Simulation summary

indium arsenate (Cmmm, no. 65) / LDA / bulk elastic modulus 193 GPa